DFT results

Os grown pseudomorphically on Nb(110)
functional: PBEsol
remark: the same calculation in r2SCAN+rVV10 missed its lab check on wetting; a stack has a lower form in a 2×2 cell
incremental formation energy per atom of layer 1 vs. unstrained bulk metal (negative values indicate wetting): 0.49 eV
incremental formation energy per atom of layer 2 vs. unstrained bulk metal: 0.85 eV
incremental formation energy per atom of layer 3 vs. unstrained bulk metal: 0.55 eV
energy per unit area to cover the bare substrate with one monolayer taken from the bulk metal: 1.04 J m⁻²
mean adatom binding energy in the first ML, gas-phase atom reference (positive = bound): 8.97 eV
energy per atom to bury the first monolayer beneath the top substrate layer: -0.35 eV

Cl substituting for Ni at the coincidence interface of NiAl(110) with bcc Ta(110), one solute per 0.70 nm² of interface, lattice-matched at 2:3 surface cells with a 0° twist, mismatch strain of 0.1% and 0.1% taken up by Ta
functional: RPBE
remark: the same calculation in r2SCAN missed its lab check; an idealized interface, with no sites tried inside the Ta; the conductor would break within itself first
effect of solute on work of separation, per solute atom, Rice-Wang (positive = cohesion-enhancing, negative = embrittling), NiAl-side fracture surface carrying the solute: -2.90 eV

pseudomorphic Al on Ir(111)
functional: rev-vdW-DF2
remark: the same calculation in r2SCAN+rVV10 missed its lab check on wetting
incremental formation energy per atom of layer 1 vs. unstrained bulk metal (negative values indicate wetting): -1.00 eV
incremental formation energy per atom of layer 2 vs. unstrained bulk metal: -0.21 eV
incremental formation energy per atom of layer 3 vs. unstrained bulk metal: 0.11 eV
energy per unit area to cover the bare substrate with one monolayer taken from the bulk metal: -2.47 J m⁻²
mean adatom binding energy in the first ML, gas-phase atom reference (positive = bound): 4.34 eV
energy per atom to bury the first monolayer beneath the top substrate layer: -0.66 eV

an O vacancy near the interface of Al2O3 on GaN(0001), 2.7 Å into the amorphous Al2O3 from interface 1, the Ga face, (0001), of GaN against Al2O3, at a site bonded to 3 Al, Fermi level at the VBM of GaN, against O2 molecules
functional: HISS
remark: one site in one model; the carrier is trapped on other atoms nearby; not converged with the cell's size; not checked against measurements
ΔHf (q = +1): 3.45 eV

the aqueous conversion of [Zn(NH2OH)(OH)(H2O)4]⁺ (octahedral, singlet, ligand bound by 1 amine N, protonated at O on N) to [Zn(NH2OH)(OH)(H2O)2]⁺ (tetrahedral, singlet, ligand bound by 1 amine N, protonated at O on N), balanced by liquid water; ligand, in any protonation state: hydroxylamine
functional: r2SCAN-D4/SMD//B3LYP-D4 with no outer waters
remark: not checked against measurements
standard ΔG at 25 °C: 14.3 kJ/mol

aqueous-phase scission of the hafnium–oxygen bond in Hf(OH)3-OHf(OH)3 (a molecular model for HfO2) by the HF2⁻ ion, microsolvated by 2 extra waters, 1 mol/L etchant, metal binds the entering ligand first
functional: ωB97M-V/SMD//B3LYP-D4
remark: this method missed its lab check; the metal has fewer neighbors than in many solids, so may react far more easily than its film; the metal may hold too few waters; ωB97M-V's barriers on metals are below measured ones; forms with a further bridge, which can be much lower, were left out
ΔG‡(25 °C, largest rise from reactants or any earlier minimum): 63.2 kJ/mol
lg(k/s⁻¹) per bond from Eyring theory at 25 °C and c(etchant) = 1 mol/L: 1.7

amorphous In-Ga-Zn oxide (In:Ga:Zn = 3:1:1), O atom (bonded to 3 In and 1 Ga; 2.82 Å from the defect) at an O vacancy holding one H (charge +1; as H on metal; the missing O was bonded to 2 In and 1 Ga; nearest metals Ga at 1.6 Å, In at 2.2 Å, In at 2.6 Å, In at 3.2 Å and In at 3.6 Å)
functional: r²SCAN
remark: such values missed their lab check; a learned potential made the glass
¹⁷O quadrupole coupling constant (C_Q): 3.81 MHz
EFG asymmetry parameter η: 0.38

amorphous GaZnO_x (Ga/Zn = 1/5), O atom (bonded to 4 Zn; 3.54 Å from the defect) at an O vacancy holding two H (charge +2; as one H on metal and a hydroxyl; the missing O was bonded to 2 Ga and 1 Zn; nearest metals Ga at 1.4 Å, Zn at 1.9 Å, Ga at 2.3 Å, Zn at 3.6 Å and Zn at 3.6 Å)
functional: r²SCAN
remark: not checked against measurements; a learned potential made the glass; includes a lasting rearrangement of the glass; without the cell's charged background, about 0.2 eV higher per unit of positive charge; with the core hole its sign may differ
initial-state O 1s core-level binding energy shift relative to the O average in the defect-free film: 0.34 eV
defect-induced initial-state shift in the O 1s binding energy of the same atom: 0.02 eV

Ru(0001), with a quarter layer of O in hcp hollows (2×2), N atom (in C3H9AlN; bonded to 3 C and Al) of reacted AlH3(NMe3) (split into C3H11AlN (on O and Ru) and H (on Ru)), coverage 0.99 per nm²
functional: r2SCAN ΔSCF on r2SCAN+rVV10 geometries
remark: its lab check passed, but had no case like this; other products may be lower; the hole is probably overscreened in this small cell
Fermi-referenced N 1s XPS binding energy calibrated to a single measured peak: 401.66 eV

gas-phase reaction PCl2Br → PCl2 + Br
functional: PBE0-D3(BJ)
bond dissociation enthalpy (BDE) at 298 K: 253.9 kJ/mol
entropy of reaction at 298 K and 1 bar: 129 J/(mol K)

Co-doped Σ7 (321)[-111] symmetric tilt grain boundary of bcc W, substitutional at W site, 5.32 solute atoms/nm²
functional: r²SCAN
remark: the solute changed the boundary's structure; the functionals differ on the solute's moment
Co solute magnetic moment: 0.86 μ_B

Pca2₁ ZrO2 with 6.25% Y on cation sites, compensated by vacancies on 1.56% of O sites, in-plane lattice fixed to the polar phase's (111) plane at -3% biaxial strain, most stable orientation of this phase, one Zr30Y2O63 special quasirandom structure
functional: r2SCAN+rVV10
V per cation: 33.21 Å³
σ∥ (mean in-plane stress, tensile positive): -11.8 GPa

bare RuAl(110), surface Al atom (bonded to 6 Ru and 4 Al, and to Cl of the adsorbate; 0.1 Å below the adsorbate-free surface's top heavy atom) beside intact adsorbed WCl6, coverage 1.00 per nm²
functional: r2SCAN+rVV10
remark: at best metastable, as a reacted form is lower
minimum Al–Ru bond length: 2.49 Å
distance from Al to its farthest bonded Ru neighbor: 2.64 Å
Al-Al bond length (min): 2.80 Å
d_max(Al–Al): 2.99 Å
Al–Cl bond length to the adsorbate: 2.54 Å

aqueous oxidation of the Si-Si bond of Si(SiH3)(PH2)(OH)-SiH3 (a cluster model of silicon with phosphorus) by peracetic acid, 3 extra explicit H2O, [etchant] = 1 M, multistep oxidation pathway
functional: PBE0-D3(BJ)/SMD//B3LYP-D4
remark: this method missed its lab check
ΔG‡(25 °C, largest rise from reactants or any earlier minimum): 78.0 kJ/mol
lg(k/s⁻¹) per bond from Eyring theory at 25 °C and c(etchant) = 1 mol/L: -0.9

amorphous InGaZnO4 with 6.9 OH per nm², N atom (bonded to 2 C and Zr, and to Ga of the surface; N-C 1.47 Å, N-Zr 2.35 Å, N-surface Ga 2.16 Å) of intact adsorbed ZrCp(NMe2)3, coverage 0.86 per nm²
functional: HSE06 ΔSCF on r2SCAN+rVV10 geometries
remark: its lab check passed, but had no case like this; one small patch, and a learned potential made the glass; the surface is metastable, as it has a lower form; at best metastable, as a reacted form is lower
binding energy Eb of the nitrogen 1s level with respect to the vacuum level of the surface without adsorbates (calibrated to one measured line): 403.22 eV

[Ru(C2O4)(OH)(H2O)3] in aqueous solution, octahedral, doublet, ligand bound by 2 carboxyl O; ligand, in any protonation state: oxalate
functional: ωB97M-V/SMD//B3LYP-D4 with no outer waters
min. WBI, Ru–O(ligand carboxyl): 0.43
highest Ru–O(carboxyl) Wiberg bond order: 0.44
WBI(Ru–OH): 0.74
Ru–Ow Wiberg bond index (min): 0.26
greatest Ru–Ow Wiberg index among the water ligands: 0.29